First-principles data

* CuZn<sub>3</sub>Ga (100) surface (Cmcm, orthorhombic), 8.6 Å film: GGA-PBEsol (remark: doubtful) density of states N(E) averaged over approximately E<sub>F</sub> ± 0.2 eV 0.325 states/eV per atom
* Rb<sub>2</sub>LaOsO<sub>6</sub> (110) surface (Fm-3m, cubic), 12.1 Å film: r²SCAN density of states N(E) averaged over approximately E<sub>F</sub> ± 0.2 eV 0.526 states/eV per atom
* Cr4Ru (I4/m), (100) surface, 12.8 Å film: HSE density of states N(E) averaged over approximately E<sub>F</sub> ± 0.2 eV 0.656 states/eV per atom
* Ti<sub>4</sub>Nb<sub>3</sub> (110) surface (I4/mmm, tetragonal), 4.6 Å film: HISS density of states N(E) averaged over approximately E<sub>F</sub> ± 0.2 eV 0.963 states/eV per atom
* Pd<sub>4</sub>Au<sub>4</sub>Ag (100) surface (I4/mmm, tetragonal), 12.7 Å film: HSE density of states N(E) averaged over approximately E<sub>F</sub> ± 0.2 eV 0.353 states/eV per atom
* Mg<sub>3</sub>Y<sub>3</sub>PdCu<sub>2</sub> (10-10) surface (P-62m, hexagonal), 19.2 Å film: GGA-PBEsol density of states N(E) averaged over approximately E<sub>F</sub> ± 0.2 eV 0.949 states/eV per atom
* CaY<sub>5</sub>Ru<sub>4</sub> (110) surface (P4/mmm, tetragonal), 9.6 Å film: HSE density of states N(E) averaged over approximately E<sub>F</sub> ± 0.2 eV 0.610 states/eV per atom
* Mo<sub>2</sub>Ru<sub>3</sub>Ni (11-20) surface (P-6m2, hexagonal), 4.1 Å film: LDA density of states N(E) averaged over approximately E<sub>F</sub> ± 0.2 eV 1.179 states/eV per atom, largest local magnetic moment (spin contribution) 0.002 Bohr magnetons
* Mn<sub>2</sub>FeSn (110) surface (F-43m, cubic), 8.4 Å film: LDA density of states N(E) averaged over approximately E<sub>F</sub> ± 0.2 eV 0.835 states/eV per atom, degree of spin polarisation around E<sub>F</sub> -33.86 %, largest local magnetic moment (spin contribution) 4.147 Bohr magnetons
* HfPd8Al2 (Immm), (001) surface, 18.2 Å film: r²SCAN density of states N(E) averaged over approximately E<sub>F</sub> ± 0.2 eV 0.299 states/eV per atom
* Mg<sub>4</sub>YPt<sub>2</sub> (001) surface (P4<sub>2</sub>/mnm, tetragonal), 4.4 Å film: r²SCAN (remark: doubtful) density of states N(E) averaged over approximately E<sub>F</sub> ± 0.2 eV 0.712 states/eV per atom
* Hf<sub>3</sub>IrAl<sub>3</sub>Si<sub>2</sub> (10-10) surface (P-62m, hexagonal), 11.3 Å film: GGA-PBEsol density of states N(E) averaged over approximately E<sub>F</sub> ± 0.2 eV 0.566 states/eV per atom